First-principles data

Cd2Zn3S3Te2 (space group R3m, no. 160), (11-20) surface plane, 4.2 Å film
functional: PET-OMat-S (machine-learned potential)
surface energy γ: 0.12 J/m2

Mg2ZnO3 (space group C2/m), (010) surface, 4.5 Å film
functional: SevenNet-l3i5 (machine-learned potential)
surface energy γ: 1.83 J/m2

anti-CdI2-type Ti2O (space group P-3m1), (10-10) surface, 7.7 Å film
functional: GGA-PBE
surface energy γ: 2.59 J/m2

pyrite-type NiS2 (space group Pa-3, no. 205), (001) surface plane, 11.0 Å film
functional: r²SCAN
remark: doubtful: it includes the strain energy of another functional's geometry
surface energy γ: 0.16 J/m2

Mg3ZnO4 (space group C2/m), (010) surface, 4.5 Å film
functional: GGA-PBEsol
surface energy γ: 2.23 J/m2

Zr2N (space group P42/mnm, no. 136), (001) surface plane, 4.9 Å film
functional: GGA-PBEsol
surface energy γ: 2.38 J/m2

KMnS2 (space group C2/c, no. 15), (001) surface plane, 9.7 Å film
functional: SevenNet-0 (machine-learned potential)
surface energy γ: 0.43 J/m2

ordered Hf0.5Zr0.5C (space group R-3m, no. 166), (11-20) surface plane, 6.6 Å film
functional: GGA-PBEsol
surface energy γ: 3.62 J/m2

Ni2GaSb (space group Pmn21, no. 31), (100) surface plane, 7.3 Å film
functional: GGA-PBE
remark: doubtful: it includes the strain energy of another functional's geometry
surface energy γ: 1.06 J/m2

CsGeBr2Cl (space group Cm, no. 8), (010) surface plane, 8.0 Å film
functional: PBE+D3(BJ)
surface energy γ: 0.23 J/m2

NbW2 (space group I4/mmm, no. 139), (100) surface plane, 6.4 Å film
functional: GGA-PBEsol
remark: doubtful: it includes the strain energy of another functional's geometry
surface energy γ: 3.80 J/m2

CoNiSi2As2 (space group R3m, no. 160), (11-20) surface plane, 4.1 Å film
functional: PET-OMat-S (machine-learned potential)
surface energy γ: 0.79 J/m2

Si2CGe (space group R3m), (11-20) surface, 3.4 Å film
functional: GGA-PBE
surface energy γ: 0.43 J/m2

TiO2-B, (001) surface plane, 12.5 Å film
functional: MACE-MPA-0+D3(BJ) (machine-learned potential)
surface energy γ: 0.65 J/m2
experiment: TiO2 (rutile, P42/mnm): mean surface energy 2.2 J/m² (anhydrous surface)

tetragonal SrC2 (space group I4/mmm), (110) surface, 14.6 Å film
functional: PET-MAD-S 1.6 (machine-learned potential)
surface energy γ: 0.41 J/m2

cubic SrF2, (111) surface plane, 10.0 Å film
functional: GGA-PBE
remark: doubtful: it includes the strain energy of another functional's geometry
surface energy γ: 0.30 J/m2
experiment: surface energy 0.356 J/m² (single crystal, (111) face, cleavage)